[PBEsol on r2SCAN+rVV10 geometries] unsupported 10-cation-layer ZrO2 (011) slab cleaved from the monoclinic P21/c phase, no adsorbates (remark: not checked against measurements): surface formation energy (mean of both faces) = 1.49 J/m2, energy with respect to the bulk monoclinic (P21/c) phase = 353.1 meV per cation, abs(E_vac(top face) − E_vac(bottom face)) = 0.00 eV
[PBEsol on r2SCAN+rVV10 geometries] a free-standing (101) film of 12 cation layers cut from polar orthorhombic (Pca21) Hf0.5Zr0.5O2, polar axis c, Hf and Zr in alternate planes, with 1 × (F⁻ added on the positive face and O replaced by F on the negative face) per 37 Å² cell (remark: not checked against measurements): surface formation energy (mean of both faces, relative to the crystal and free HF and H2O at 0 K) = 1.00 J/m2, ΔE vs. bulk m-phase (P21/c) and free HF and H2O at 0 K = 246.3 meV per cation, ΔE_bulk of the parent phase relative to the m-phase (P21/c) = 55.2 meV per cation, ΔE_rxn per surface charge pair for bare slab + HF → modified slab + H2O = -4.353 eV, vacuum level difference between the polar faces (positive minus negative) = -0.31 eV